First-principles data

amorphous InGaZnO4 (cooled at 270 K/ps), Ga atom (bonded to 4 O; 3.24 Å from the defect) at interstitial H (charge -1; as H on metal; nearest metals In at 1.7 Å, Zn at 3.0 Å, Ga at 3.2 Å, Zn at 3.4 Å and Zn at 3.5 Å) by HSE06 on r2SCAN geometries (remark: such values missed their lab check; a learned potential made the glass; usually not the lowest form at this charge) => quadrupole coupling C_Q of ⁷¹Ga 15.3 MHz